Computed values

| Crystal | Symmetry | Case | Method | Remark | Result |
|---|---|---|---|---|---|
| Mo3Si | Pm-3n | dissolved Ga, element-rich limits at μi = μi(pure element) or where a vacancy formation energy reaches zero, other compounds neglected | optB86b-vdW on r²SCAN geometries | the same calculation in r2SCAN missed its lab check; this route is in doubt | activation energy for Mo-vacancy-mediated diffusion at equilibrium under Mo-rich conditions, referenced to the most stable site 6.25 eV; equilibrium activation energy for diffusion by the Mo vacancy mechanism, relative to its most stable site (Si-rich limit) 4.21 eV |
| MoC | P-6m2 | dissolved Rh, element-rich limits at μi = μi(pure element) or where a vacancy formation energy reaches zero, other compounds neglected | optB86b-vdW on r²SCAN geometries | the same calculation in r2SCAN missed its lab check | activation energy for Mo-vacancy-mediated diffusion at equilibrium under Mo-rich conditions, referenced to the most stable site 8.99 eV; equilibrium activation energy for diffusion by the Mo vacancy mechanism, relative to its most stable site (C-rich limit) 8.54 eV |
| AlMo3 | Pm-3n | dissolved Cd, element-rich limits at μi = μi(pure element) or where a vacancy formation energy reaches zero, other compounds neglected | PBEsol on r²SCAN geometries | the same calculation in r2SCAN missed its lab check; this route is in doubt | activation energy for Mo-vacancy-mediated diffusion at equilibrium under Mo-rich conditions, referenced to the most stable site 7.08 eV; equilibrium activation energy for diffusion by the Mo vacancy mechanism, relative to its most stable site (Al-rich limit) 5.49 eV |